Compound  Symmetry  Case  Theory  Remark  Result
monoclinic bismuth diselenide (BiSe2)  C2/m, monoclinic  -  r²SCAN+rVV10  doubtful: it includes the strain energy of another functional's geometry  E_form -0.35 eV/atom
Pd4Ag3  I4/mmm  (001) surface, 14.0 Å film  r²SCAN+D3(BJ)-ATM  -  electronic DOS in a window of about ±0.2 eV centered on the Fermi energy 0.773 states/eV per atom
rhombohedral PbGa2Br6  R3, rhombohedral  neutral Pb_Ga (site 1 of 2), 36-atom simulation cell, with respect to the elemental phases  r²SCAN+D3(BJ)  -  formation energy 0.72 eV
TaNbC  P3m1  (11-20) surface, 6.2 Å film  MS-B86bl  -  work function Φ 3.23 eV